First-principles data

Crystal & System & Theory & Remark & Result \\
\hline
amorphous mixed oxide of indium, gallium and zinc in the atomic proportions 2:3:1 & O atom (neighbours Zn at 1.92 Å (which has 4 O), Ga at 2.12 Å (4 O), In at 2.15 Å (6 O), In at 2.25 Å (6 O); 2.8 Å from the defect) at an O vacancy (charge +1; the missing O was bonded to 1 In and 2 Ga; nearest metals Ga at 1.9 Å, In at 2.6 Å, Ga at 2.8 Å, In at 3.2 Å and Ga at 3.5 Å) & DFT-r2SCAN & not checked against measurements; a learned potential made the glass; it may ionize in a larger cell; this form is never the stable one in HSE06 & isotropic ¹⁷O hyperfine coupling -86.0 MHz; principal ¹⁷O hyperfine value (smallest in size) -82.0 MHz; principal ¹⁷O hyperfine value (middle in size) -82.0 MHz; principal ¹⁷O hyperfine value (largest in size) -96.0 MHz \\
amorphous InGaZnO4 of low density (5.24 g/cm³) & O atom (neighbours Ga at 1.84 Å (which has 4 O), Ga at 1.85 Å (4 O), In at 2.16 Å (5 O); 2.94 Å from the defect) at an O vacancy (charge 0; the missing O was bonded to 2 Ga and 1 Zn; nearest metals Zn at 1.4 Å, Ga at 1.7 Å, Ga at 2.8 Å, Ga at 3.6 Å and In at 3.7 Å), 1 eV broadening, energy scale calibrated to ZnO's measured peak & LAK with a full core hole on r2SCAN geometries & not checked against measurements; a learned potential made the glass & peak cross-section of the O K-edge absorption (1st of 2 peaks) 0.95 Mb; peak cross-section of the O K-edge absorption (2nd of 2 peaks) 0.95 Mb \\
OH adlayer on the Si-terminated C49-TiSi2(021) surface (a < c < b) & 1.36 nm² cell & rev-vdW-DF2 & not checked against measurements & mean formation energy per adsorbate (0.7 per nm², against H2O(g) and H2(g)) -1.34 eV; mean formation energy per adsorbate (2.2 per nm², against H2O(g) and H2(g)) -1.30 eV; mean formation energy per adsorbate (3.7 per nm², against H2O(g) and H2(g)) -1.25 eV; mean formation energy per adsorbate (5.9 per nm², against H2O(g) and H2(g)) -1.19 eV; mean formation energy per adsorbate (7.4 per nm², against H2O(g) and H2(g)) -1.17 eV \\
gas-phase reaction Ta(OH)2 → Ta(OH) + OH & - & a collision-limit estimate on ωB97M(2)//PBE0-D3(BJ) & not checked against measurements; a ground state's spin is unsure; spin-orbit coupling is treated only roughly & log10 of an upper bound on the high-pressure rate constant in s⁻¹ (200 °C) -45.3; log10 of an upper bound on the high-pressure rate constant in s⁻¹ (300 °C) -34.4; log10 of an upper bound on the high-pressure rate constant in s⁻¹ (400 °C) -26.7 \\
w-CdSe with a 180° domain wall on (11-20) & the armchair inversion boundary & r2SCAN+rVV10 & not checked against measurements; small changes of the gap are unreliable & computed band gap (of a single domain, on the supercell's k-mesh) 1.09 eV; computed band gap (with the walls, on the supercell's k-mesh) 1.12 eV; valence band edge relative to a single domain's 0.01 eV; conduction band edge relative to a single domain's 0.04 eV \\
tetragonal-phase (P4mm) BaTiO3(001) with SrO-terminated SrMoO3(001) top and bottom contacts shorted together & 17 cation planes thick, ending in TiO2, cubic perovskite SrMoO3 strained to fit the film, abrupt single-domain model, at the interface that the polarization points toward & r2SCAN+rVV10 & not checked against measurements & distance from the film's outermost cations to the electrode's first plane 1.88 Å; buckling of the electrode's first plane 0.05 Å; Bader charge of the nearer half of the electrode 1.50 e/nm²; mean Bader charge of the film's outermost O -1.32 e; greatest height of the film's O beyond its outermost cations 0.01 Å \\
gas-phase dissociative ionization e⁻ + InEt → In⁺ + C2H5 + 2 e⁻ & - & r2SCAN-D4//ωB97X-D3(BJ) & not checked against measurements & thermochemical threshold energy at 0 K 7.63 eV \\
Gd–Ga co-doped polar o-phase ZrO2 (Pca2_1) with Gd on 3.12% and Ga on 3.12% of cation sites, compensated by vacancies on 1.56% of O sites & stress-free, one quasi-random Zr30GdGaO63 cell, single domain, axis 1 the long one and 3 along the polarization as counted from fluorite & DFT-PBEsol & not checked against measurements & elastic constant C11 330 GPa; elastic constant C22 372 GPa; elastic constant C33 367 GPa; elastic constant C23 129 GPa; elastic constant C13 109 GPa; elastic constant C12 142 GPa \\